Ba5GaSi2 (space group I4/mcm)
functional: HSE06
density of states within about 0.4 eV of the Fermi level: 0.717 states/eV per atom